Calculated properties

2H-moly disulfide, defect pair of substitutional Nb on the Mo site and a S vacancy defect, 2H polytype, at the measured lattice, charge -1, atom: Nb with 5 S at 2.41 to 2.43 Å and 2 Mo at 3.09 Å, part of the defect; r2SCAN ΔSCF (remark: such values missed their lab check, which had only other elements); Nb 3d BE shift referenced to the niobium-on-molybdenum defect with charge -1 0.04 eV; initial-state term of ΔEB(Nb 3d) (reference: Nb on the Mo site, defect charge -1) 0.11 eV; Nb 3d XPS shift due to final-state effects (referenced to niobium substituting for molybdenum in the -1 charge state) -0.07 eV